{"compound": "potassium cadmium antimonide (KCdSb)", "space_group": "P4/nmm, No. 129", "system": "+3% biaxial strain in the (001) plane", "method": "WC", "remark": "without LO-TO splitting", "highest-frequency Γ mode without LO–TO splitting [cm^-1]": 137}
{"compound": "C5 Ge1 Si4", "space_group": "P3m1, No. 156", "method": "DFT (r2SCAN)", "remark": "without LO-TO splitting", "highest-frequency Γ mode without LO–TO splitting [cm^-1]": 932}